First-principles data

tetragonal Zr$_2$Ag (I4/mmm, No. 139) / DFT-r2SCAN (remark: doubtful: it includes the strain energy of another functional's geometry) / ΔE$_f$: -0.11 eV per atom
Li2BiSbO6 (P4/m) / DFT-r2SCAN / ΔE$_f$: -1.39 eV per atom
orthorhombic Rb$_2$VW$_5$O$_{18}$ (Cmmm, No. 65) / PBE+U / ΔE$_f$: -2.29 eV per atom
tetragonal LiLaIn$_6$ (P4/mmm, No. 123) / DFT-r2SCAN / ΔE$_f$: -0.37 eV per atom
SbTaBi2Cl2 (P-6m2) / rev-vdW-DF2 (remark: doubtful: it includes the strain energy of another functional's geometry) / ΔE$_f$: -0.12 eV per atom
B2NAs (R3m) / DFT-PBE / ΔE$_f$: 0.16 eV per atom
monoclinic RuNi$_3$Si$_8$ (C2/m, No. 12) / DFT-PBEsol / ΔE$_f$: -0.46 eV per atom
orthorhombic TaTi$_2$VSi$_4$ (Pmmm, No. 47) / PET-OMat-S (machine-learned potential) / ΔE$_f$: -0.40 eV per atom
HfGe3O8 (Cm) / MACE-MPA-0+D3(BJ) (machine-learned potential) / ΔE$_f$: -2.20 eV per atom
monoclinic ordered IrSi$_{0.25}$Ge$_{0.75}$ (Pm, No. 6) / DFT-r2SCAN / ΔE$_f$: -0.44 eV per atom
W3TaSe5Te3 (Pm) / PBE+D3(BJ) / ΔE$_f$: -0.42 eV per atom
orthorhombic W$_2$AlN$_3$ (Immm, No. 71) / DFT-PBE (remark: doubtful: it includes the strain energy of another functional's geometry) / ΔE$_f$: -0.56 eV per atom
TaHfSe4 (P2/m) / r2SCAN+rVV10 (remark: doubtful: it includes the strain energy of another functional's geometry) / ΔE$_f$: -1.19 eV per atom
cubic PbGe (F$\bar{4}$3m, No. 216) / PW91 / ΔE$_f$: 0.25 eV per atom
hexagonal BaSi$_2$ (P6/mmm, No. 191) / DFT-PBEsol / ΔE$_f$: -0.42 eV per atom; vs measured: BaSi2 (Pnma): formation enthalpy -36.6 kcal/mol (298 K)
tetragonal ordered In$_{0.75}$Ga$_{0.25}$Te (I422, No. 97) / DFT (LDA) / ΔE$_f$: -0.20 eV per atom